Calculated properties

[PBEsol on HSE06 geometries] diamond cubic silicon in Fd-3m, No. 227, Ge–Zn defect pair (Ge_Si–Zn_Si), charge -1, spin 1/2, about Cs symmetry, nucleus: Si with 3 Si at 2.33 to 2.36 Å and 1 Zn at 2.35 Å, 3.88 Å from the atom with the most spin, mean of 2 alike (remark: sensitive to the k-mesh): spin-up minus spin-down electron count in the atom's Voronoi cell = 0.030 electrons